DFT-r2SCAN gives interstitial O near the interface of amorphous HfO2 on amorphous Al2O3 (1.8 Å into the amorphous HfO2 from interface 1, bonded to 2 Al + 1 O at charge +2, bonded to 4 Al at charge -2) (remark: one site in one model; one charge is only metastable; the glass itself may hold the carrier; the defect moves or rebonds away from this site; its depth differs with its charge; the same calculation in HSE06 missed its lab check) a (+2/0) charge transition level above the VBM of amorphous HfO2 of -0.08 eV and a (+1/0) charge transition level above the VBM of amorphous HfO2 of -0.18 eV.